bare AlN(10-10), surface Al atom (bonded to 3 N, and to O of the adsorbate; level with the adsorbate-free surface's top heavy atom; one of 2 alike) beside reacted HCOOH (split into CHO2 (on Al) and H (on N)), coverage 1.08 per nm² | HSE06 ΔSCF on r2SCAN+rVV10 geometries (remark: its lab check passed, but had no case like this; other products may be lower) | core-level Al 2p3/2 binding-energy shift (relative to the substrate's own line) 0.45 eV
bare RuAl(110), surface Al atom (bonded to 6 Ru and 2 Al, and to N and Si of the adsorbate; 0.2 Å above the adsorbate-free surface's top heavy atom) beside reacted SiH3(NMe2) (split into C2H7NSi (on Al and Ru) and 2 × H (on Ru)), coverage 1.00 per nm² | PBEsol ΔSCF on r2SCAN+rVV10 geometries (remark: its lab check passed, but had no case like this; other products may be lower) | core-level Al 2p3/2 binding-energy shift (relative to the substrate's own line) 0.61 eV
bare NiAl(110), surface Al atom (bonded to 6 Ni and 3 Al, and to C of the adsorbate; 0.1 Å below the adsorbate-free surface's top heavy atom) beside reacted hexafluorobutadiene (split into 2 × F (on Al) and C4F4 (on Al and Ni)), coverage 1.08 per nm² | RPBE ΔSCF on r2SCAN+rVV10 geometries (remark: its lab check passed, but had no case like this; other products may be lower) | core-level Al 2p3/2 binding-energy shift (relative to the substrate's own line) 0.25 eV
hydroxylated α-Al2O3(0001) termination with 15.3 μ-OH/nm², Al atom (in CH4Al; bonded to H and C, and to 2 O of the surface) of reacted AlMe (turned into CH4Al (with H from the slab, on O)), 0.73 nm⁻² coverage | PBEsol ΔSCF on r2SCAN+rVV10 geometries (remark: not checked against measurements; other products may be lower) | core-level Al 2p3/2 binding-energy shift (relative to Al bonded to C in gaseous AlMe) -3.56 eV
gaseous aluminium trichloride dimer (Al2Cl6), Al atom (bonded to 4 Cl; one of 2 alike), isolated molecule | HSE06 ΔSCF on r2SCAN+rVV10 geometries (remark: its lab check passed, but lacked some of these elements) | core-level Al 2p3/2 binding-energy shift (relative to Al bonded to 3 Cl in gaseous AlCl3) -0.06 eV
OH-terminated α-quartz SiO2(0001) with 9.7 OH nm⁻² as geminal silanols, Al atom (bonded to 3 C, and to O of the surface) of intact adsorbed AlEt3, 0.70 nm⁻² coverage | r2SCAN ΔSCF on r2SCAN+rVV10 geometries (remark: not checked against measurements) | core-level Al 2p3/2 binding-energy shift (relative to Al bonded to 3 C in gaseous AlEt3) -1.23 eV | initial-state part of the Al 2p3/2 shift (relative to Al bonded to 3 C in gaseous AlEt3) -0.42 eV | final-state (screening) part of the Al 2p3/2 shift (relative to Al bonded to 3 C in gaseous AlEt3) -0.81 eV
F/Si(100)-(2×1) (1 ML, one F per dimer atom), Al atom (in C5H13AlO; bonded to 2 C and O, and to F of the surface) of reacted AlMe2(OiPr) (turned into C5H13AlFO (with F from the slab, on Si)), 0.85 nm⁻² coverage | HSE06 ΔSCF on r2SCAN+rVV10 geometries (remark: not checked against measurements; other products may be lower) | core-level Al 2p3/2 binding-energy shift (relative to Al bonded to O and 2 C in gaseous AlMe2(OiPr)) -0.25 eV
bare Cu(111) surface, Al atom (bonded to 3 Cl, and to 3 Cu of the surface) of intact adsorbed AlCl3, 1.14 nm⁻² coverage | PBEsol ΔSCF on r2SCAN+rVV10 geometries (remark: not checked against measurements) | core-level Al 2p3/2 binding-energy shift (relative to Al bonded to 3 Cl in gaseous AlCl3, after adding the adsorbate-free surface's work function) -3.71 eV
clean NiSi(010) surface (indexed in Pnma with b as the shortest axis), Al atom (bonded to 3 C, and to 2 Ni of the surface) of intact adsorbed AlMe3, 0.89 nm⁻² coverage | PBEsol ΔSCF on r2SCAN+rVV10 geometries (remark: not checked against measurements; the thin slab distorts; the surface is metastable, as it has a lower form; at best metastable, as a reacted form is lower) | core-level Al 2p3/2 binding-energy shift (relative to Al bonded to 3 C in gaseous AlMe3, after adding the adsorbate-free surface's work function) -1.73 eV
Ru(0001)-(2×2) with 0.25 ML of O in hcp sites, Al atom (bonded to 2 H and N, and to O of the surface) of intact adsorbed AlH3(NMe3), 0.99 nm⁻² coverage | RPBE ΔSCF on r2SCAN+rVV10 geometries (remark: not checked against measurements; at best metastable, as a reacted form is lower) | core-level Al 2p3/2 binding-energy shift (relative to Al bonded to 3 H and N in gaseous AlH3(NMe3), after adding the adsorbate-free surface's work function) -0.46 eV
gaseous trimethylaluminium (AlMe3), Al atom (bonded to 3 C), gas phase, single molecule | RPBE ΔSCF on r2SCAN+rVV10 geometries (remark: its lab check passed, but lacked some of these elements) | core-level Al 2p3/2 binding-energy shift (relative to Al bonded to 3 Cl in gaseous AlCl3) -3.11 eV
amorphous HfO2 with a surface OH density of 6.7 nm⁻², Al atom (in C4H10Al; bonded to 2 C, and to 2 O of the surface) of the adsorbed product of the step O-H* + AlEt3 → O-AlEt2* + C2H6, 0.84 nm⁻² coverage | PBEsol ΔSCF on r2SCAN+rVV10 geometries (remark: not checked against measurements; one small patch, and a learned potential made the glass; the product may have lower forms) | core-level Al 2p3/2 binding-energy shift (relative to Al bonded to 3 C in gaseous AlEt3) -1.97 eV
amorphous InGaZnO4 with a surface OH density of 6.9 nm⁻², Al atom (in C4H10Al; bonded to 2 C, and to 2 O of the surface) of reacted AlEt3 (split into C4H10Al (on O) and C2H5 (on Ga)), 0.86 nm⁻² coverage | PBEsol ΔSCF on r2SCAN+rVV10 geometries (remark: not checked against measurements; one small patch, and a learned potential made the glass; the surface is metastable, as it has a lower form; other products may be lower) | core-level Al 2p3/2 binding-energy shift (relative to Al bonded to 3 C in gaseous AlEt3) -1.17 eV
O-covered Mo(110) (0.50 ML, threefold sites, 2×1), Al atom (in C4H10Al; bonded to 2 C, and to 2 O of the surface) of reacted AlEt3 (split into C4H10Al (on O) and C2H5 (on Mo)), 0.89 nm⁻² coverage | PBEsol ΔSCF on r2SCAN+rVV10 geometries (remark: not checked against measurements; other products may be lower) | core-level Al 2p3/2 binding-energy shift (relative to Al bonded to 3 C in gaseous AlEt3, after adding the adsorbate-free surface's work function) -0.76 eV